First-principles data

Compound, System, Theory, Remark, ⁶⁷Zn quadrupolar coupling constant C_Q [MHz]
amorphous-phase InGaZnO₄, "Zn atom (bonded to 4 O; to 5 O without the defect; 2.42 Å from the defect) at an O vacancy holding one H (charge -1; as H on metal; the missing O was bonded to 1 In, 2 Ga and 1 Zn; nearest metals Ga at 1.8 Å, Ga at 2.1 Å, In at 2.3 Å, Zn at 2.4 Å and In at 3.7 Å)", LAK on r²SCAN geometries, "such values missed their lab check; a learned potential made the glass; metals trap two of the electrons, and in HSE06 such forms are almost never as stable as charge +1", 21.3